Relaxed structures from a DFT study of C on P's site next to a vacancy of P in InP (F-43m)

They can include metastable forms, forms that only their symmetry keeps from distorting, and reference structures, such as a clean host or a free molecule. Many lattices were held, and may come from another functional. Learned potentials proposed many of the starting structures, and made any amorphous part.

A supercell with the defect (1 C, 32 In and 30 P atoms, charge +2), relaxed in r2SCAN:
63
Lattice="0 0 11.8134 0 11.8135 0 -11.8135 0 0" pbc="T T T"
In -2.945 3.021 0.04
In -11.807 5.866 0.042
In -5.91 5.894 0.033
In -5.947 11.805 0.009
In -8.854 8.845 0.052
P -10.31 1.488 1.523
P -4.447 1.493 1.451
P -7.385 4.434 1.503
P -1.492 4.472 1.539
P -10.377 7.385 1.521
P -7.373 10.32 1.494
P -4.383 7.323 1.589
In -5.908 2.992 2.991
In 0 3 2.954
In -8.866 5.889 2.989
In -5.917 8.852 2.964
In -8.854 11.762 2.968
In -2.738 6.042 3.176
In -3.268 0.285 3.287
In -11.739 8.379 3.433
P -7.384 1.458 4.437
P -4.383 4.467 4.426
P -7.374 7.368 4.446
P -10.378 10.293 4.428
P -1.43 1.488 4.468
P -10.377 4.457 4.465
C -1.479 7.317 4.497
P -4.382 10.227 4.492
In -0.167 6.011 5.802
In -2.736 8.638 5.772
In -8.87 2.969 5.904
In -2.978 2.975 5.935
In -5.89 5.891 5.923
In -8.866 8.825 5.925
In -11.806 11.772 5.948
In -5.91 11.781 5.92
P -4.383 7.388 7.346
P -1.491 10.276 7.342
P -10.332 1.469 7.384
P -4.439 1.463 7.385
P -7.384 4.426 7.388
P -1.482 4.451 7.362
P -10.377 7.348 7.357
P -7.385 10.31 7.38
In -8.831 0.001 8.833
In -11.799 2.998 8.815
In -8.87 5.909 8.844
In -2.978 5.878 8.838
In -5.908 8.822 8.821
In -0.001 8.86 8.814
In -2.944 11.774 8.793
In -5.914 2.955 8.858
P -7.384 1.474 10.34
P -1.533 1.516 10.297
P -10.332 4.43 10.344
P -1.431 7.346 10.326
P -10.31 10.291 10.326
P -4.448 10.363 10.32
P -4.44 4.428 10.351
P -7.384 7.377 10.356
In -11.508 0.331 11.483
In -3.269 8.527 11.529
In -8.831 2.981 11.812

A supercell with the defect (1 C, 32 In and 30 P atoms, charge +2), relaxed in HSE06:
63
Lattice="0 0 11.8134 0 11.8135 0 -11.8135 0 0" pbc="T T T"
In -8.829 2.983 -0.001
In -2.944 3.02 0.042
In -11.807 5.866 0.043
In -5.911 5.889 0.032
In -5.945 11.802 0.012
In -8.854 8.845 0.052
P -10.307 1.491 1.522
P -4.449 1.495 1.454
P -7.386 4.435 1.504
P -1.492 4.473 1.538
P -10.378 7.385 1.524
P -7.374 10.319 1.494
P -4.385 7.321 1.584
In -5.91 2.994 2.991
In 0 3.001 2.954
In -8.865 5.889 2.989
In -5.915 8.851 2.963
In -8.853 11.761 2.969
In -2.734 6.045 3.178
In -3.276 0.297 3.299
In -11.731 8.372 3.443
P -7.385 1.458 4.437
P -4.382 4.468 4.425
P -7.372 7.368 4.446
P -10.377 10.29 4.43
P -1.43 1.491 4.47
P -10.378 4.459 4.465
C -1.476 7.319 4.495
P -4.384 10.23 4.492
In -0.173 6.01 5.804
In -2.734 8.636 5.77
In -8.873 2.968 5.904
In -2.977 2.978 5.937
In -5.887 5.889 5.925
In -8.865 8.824 5.925
In -11.807 11.77 5.948
In -5.911 11.781 5.924
P -4.382 7.388 7.346
P -1.492 10.275 7.341
P -10.334 1.469 7.384
P -4.439 1.464 7.386
P -7.385 4.424 7.388
P -1.481 4.45 7.364
P -10.378 7.349 7.355
P -7.386 10.31 7.379
In -8.829 0.001 8.831
In -11.8 2.998 8.816
In -8.871 5.908 8.844
In -2.977 5.877 8.836
In -5.911 8.822 8.819
In 0 8.86 8.814
In -2.944 11.773 8.793
In -5.915 2.953 8.86
P -7.383 1.472 10.342
P -1.532 1.517 10.297
P -10.334 4.43 10.345
P -4.439 4.427 10.35
P -1.43 7.344 10.323
P -10.307 10.292 10.323
P -4.45 10.361 10.317
P -7.385 7.376 10.355
In -11.495 0.342 11.473
In -3.279 8.515 11.516

A supercell with the defect (1 C, 32 In and 30 P atoms, charge +2), relaxed in PBEsol:
63
Lattice="0 0 11.8134 0 11.8135 0 -11.8135 0 0" pbc="T T T"
In -2.949 3.023 0.04
In -11.805 5.863 0.045
In -5.911 5.895 0.034
In -5.948 11.804 0.009
In -8.852 8.846 0.053
P -10.303 1.493 1.523
P -4.452 1.498 1.452
P -7.385 4.435 1.504
P -1.494 4.473 1.54
P -10.371 7.38 1.523
P -7.371 10.318 1.495
P -4.383 7.314 1.59
In -5.909 2.992 2.991
In 0 3 2.952
In -8.864 5.888 2.992
In -5.913 8.85 2.964
In -8.852 11.761 2.968
In -2.732 6.042 3.18
In -3.278 0.302 3.305
In -11.723 8.365 3.449
P -7.386 1.46 4.438
P -4.383 4.47 4.425
P -7.37 7.366 4.447
P -10.37 10.291 4.434
P -1.425 1.495 4.478
P -10.38 4.46 4.466
C -1.477 7.314 4.5
P -4.383 10.224 4.499
In -0.171 6.01 5.803
In -2.733 8.634 5.772
In -8.874 2.969 5.902
In -2.98 2.978 5.936
In -5.89 5.888 5.926
In -8.863 8.822 5.926
In -5.911 11.78 5.919
In -11.804 11.769 5.951
P -4.383 7.389 7.343
P -1.494 10.274 7.34
P -10.333 1.471 7.384
P -4.444 1.466 7.384
P -7.39 4.427 7.387
P -1.483 4.452 7.362
P -10.38 7.348 7.354
P -7.385 10.31 7.379
In -8.83 0.002 8.832
In -11.802 2.997 8.817
In -8.874 5.912 8.845
In -2.98 5.878 8.836
In -5.909 8.823 8.822
In -0.001 8.861 8.813
In -2.949 11.774 8.79
In -5.917 2.958 8.856
P -7.383 1.475 10.338
P -1.541 1.523 10.291
P -10.333 4.43 10.343
P -4.444 4.43 10.348
P -1.426 7.335 10.318
P -10.303 10.291 10.32
P -4.452 10.362 10.316
P -7.386 7.376 10.354
In -11.494 0.349 11.465
In -3.278 8.51 11.513
In -8.83 2.982 11.811

A supercell with the defect (1 C, 32 In and 30 P atoms, charge +2), relaxed in RPBE:
63
Lattice="0 0 11.8134 0 11.8135 0 -11.8135 0 0" pbc="T T T"
In -8.838 2.974 0.001
In -2.947 3.022 0.038
In -11.803 5.863 0.043
In -5.904 5.901 0.036
In -5.947 11.804 0.009
In -8.85 8.845 0.052
P -4.442 1.488 1.446
P -10.314 1.482 1.531
P -7.387 4.435 1.502
P -1.496 4.473 1.538
P -10.384 7.397 1.515
P -7.37 10.318 1.496
P -4.374 7.324 1.595
In -5.906 2.987 2.987
In -0.001 3.001 2.954
In -8.872 5.896 2.986
In -5.914 8.849 2.965
In -8.85 11.762 2.969
In -2.739 6.039 3.176
In -3.239 0.261 3.262
In -11.764 8.406 3.408
P -7.382 1.458 4.437
P -4.382 4.466 4.421
P -7.373 7.367 4.446
P -10.383 10.299 4.417
P -1.421 1.483 4.465
P -10.379 4.46 4.466
C -1.484 7.324 4.49
P -4.373 10.219 4.49
In -0.167 6.018 5.795
In -2.738 8.637 5.775
In -8.872 2.968 5.901
In -2.975 2.97 5.929
In -5.888 5.888 5.925
In -8.872 8.828 5.918
In -5.904 11.777 5.912
In -11.803 11.77 5.95
P -4.383 7.392 7.347
P -1.496 10.275 7.341
P -10.333 1.47 7.386
P -4.442 1.464 7.383
P -7.387 4.425 7.388
P -1.481 4.454 7.361
P -10.379 7.347 7.354
P -7.387 10.311 7.379
In -8.839 -0.001 8.839
In -11.805 2.993 8.821
In -8.872 5.912 8.846
In -2.976 5.885 8.843
In -5.905 8.826 8.827
In -0.001 8.86 8.813
In -2.947 11.776 8.791
In -5.916 2.955 8.858
P -7.386 1.473 10.341
P -1.542 1.51 10.303
P -10.333 4.427 10.344
P -4.442 4.431 10.349
P -1.421 7.349 10.331
P -10.314 10.283 10.332
P -4.441 10.367 10.326
P -7.383 7.377 10.356
In -11.534 0.303 11.511
In -3.237 8.552 11.555
